First-principles data

1. SrFeO2 (P4/mmm), +2.4% biaxial strain in the (001) plane, other dimensions held: WC total magnetic moment per atom 0.78 Bohr magnetons per atom